Simulation summary

[r2SCAN] intermetallic ThAu2 [P6/mmm]: shear modulus = 35.4 GPa, tensile modulus = 96.3 GPa, ν = 0.36, ρ = 15.2 g/cc, bulk modulus = 108 GPa, universal anisotropy index (5G_V/GR + KV/KR − 6) = 0.34
[r2SCAN] YMgInSn [Pmmm]: mean net atomic charge of Y from Bader analysis = 1.41 e, mean net atomic charge of Mg from Bader analysis = 1.34 e, mean net atomic charge of In from Bader analysis = -1.20 e, mean net atomic charge of Sn from Bader analysis = -1.56 e
[r2SCAN] intermetallic SrLa14Y [P4/mmm]: electric field gradient Vzz at Sr = -0.67 ×10²¹ V/m², EFG asymmetry parameter η at the Sr site = 0.00, Sr quadrupolar coupling magnitude = 4.94 MHz, frequency of the uppermost Sr NQR line = 0.823 MHz, electric field gradient Vzz at Y = -0.90 ×10²¹ V/m², EFG asymmetry parameter η at the Y site = 0.00
[r2SCAN+U] iron indium oxide Fe11InO16 [Cmcm]: number of electrons in occupied 3d states per Fe atom = 5.9, occupied Fe 3d band centre relative to the VBM = -5.67 eV, number of electrons in occupied 5s states per In atom = 0.6, occupied In 5s band centre relative to the VBM = -6.89 eV, number of electrons in occupied 5p states per In atom = 0.8, occupied In 5p band centre relative to the VBM = -5.39 eV